DFT results

| formula | space group | system | functional | remark | result |
|---|---|---|---|---|---|
| Hf2TiRh | P4/mmm | in the unit cell of Hf2ZrRh | r²SCAN | - | computed band gap 0.00 eV |
| W3Mo3Al2 | P-4m2 | - | r²SCAN | - | volume 15.4 A^3/atom |
| LaNiO4 | P-1 | - | HISS | - | maximum local spin moment 0.906 μB |
| ZrRuSn | P-62m | in the unit cell of ZrRuAl | revTPSS | - | electronic DOS in a window of about ±0.2 eV centered on the Fermi energy 0.586 states/eV per atom; spin polarisation of the electronic states near the Fermi level 13.47 %; maximum local spin moment 0.300 μB |
| SiGeBi2Se6 | P31m | - | PET-OMat-S+D3(BJ) (machine-learned potential) | - | bulk modulus K 25 GPa |
| MgAg2SnTe4 | I-4 | - | HISS+SOC | - | computed Eg^dir 1.262 eV |
| Ba2MgAu | P3m1 | - | HSE06 | doubtful: it includes the strain energy of another functional's geometry | heat of formation -0.33 eV atom⁻¹ |
| Zr2MgAl | Cmmm | - | PBEsol | - | volume 19.9 A^3/atom |
| double perovskite Ba2MgTeO6 | - | - | MACE-MPA-0+D3(BJ) (machine-learned potential) | - | heat of formation -2.55 eV atom⁻¹ |
| Mg2Hg4Se3S3 | P1 | - | PET-OMat-S (machine-learned potential) | - | bulk modulus K 47 GPa |
| BaSrSn | F-43m | - | PBEsol | - | νH 0.290; longitudinal wave velocity of the polycrystalline aggregate 3.062 km s⁻¹; vt (polycrystal) 1.666 km s⁻¹; Debye characteristic temperature from elastic data 156.1 K |
| MgHg2Zn5Se8 | P3m1 | - | r²SCAN | - | directional harmonic mean hole mass ⟨1/mh*⟩⁻¹ 0.296 m0 |